According to r2SCAN+rVV10, the Ru(101̄0) [P6₃/mmc]/MgB₄(001) [Pnma] interface has a shortest interatomic distance across the interface of 2.17 Å and an interface dipole potential of 0.183 eV. At the r2SCAN+rVV10 level, the NbP(101) [I4₁md]/CoSb₃(110) [Im3̄] interface shows a shortest interatomic distance across the interface of 2.19 Å and an interface dipole potential of 0.0281 eV. According to r2SCAN+rVV10, the AuSn(101̄1) [P6₃/mmc]/ZnSb₂O₆(100) [P4₂/mnm] interface has a shortest interatomic distance across the interface of 2.02 Å and an interface dipole potential of -2.01 eV. According to r2SCAN+rVV10, the Pt(100) [Fm3̄m]/MgSiAs₂(001) [I4̄2d] interface has a shortest interatomic distance across the interface of 2.29 Å and an interface dipole potential of 0.662 eV. At the r2SCAN+rVV10 level, the NbN(101̄0) [P6̄m2]/AgBr(100) [Fm3̄m] interface shows a shortest interatomic distance across the interface of 3.34 Å and an interface dipole potential of 0.183 eV. At the r2SCAN+rVV10 level, the MnIr(101) [P4/mmm]/YAlO₃(110) [Pnma] interface, lattice match 3 shows a shortest interatomic distance across the interface of 1.96 Å and an interface dipole potential of 1.56 eV. At the r2SCAN+rVV10 level, the ScSe(100) [Fm3̄m]/BN(0001) [P6₃/mmc] interface shows a shortest interatomic distance across the interface of 3.56 Å and an interface dipole potential of 0.253 eV. According to r2SCAN+rVV10, Pm-3m FeRh(100) on F-43m CdTe(100) has a shortest interatomic distance across the interface of 2.58 Å and an interface dipole potential of 0.207 eV. According to r2SCAN+rVV10, the FePd(001) [P4/mmm]/GaN(112̄0) [P6₃mc] interface has a shortest interatomic distance across the interface of 1.98 Å and an interface dipole potential of 0.233 eV. At the r2SCAN+rVV10 level, the Ti(0001) [P6₃/mmc]/Mg₂GeO₄(111) [Fd3̄m] interface shows a shortest interatomic distance across the interface of 1.90 Å and an interface dipole potential of -1.21 eV. At the r2SCAN+rVV10 level, the Ag(111) [Fm3̄m]/MgO₂H₂(0001) [P3̄m1] interface shows a shortest interatomic distance across the interface of 2.38 Å and an interface dipole potential of 0.921 eV. At the r2SCAN+rVV10 level, Fm-3m NiSi2(110) on I-4 InPS4(100) shows a shortest interatomic distance across the interface of 2.22 Å and an interface dipole potential of -0.501 eV.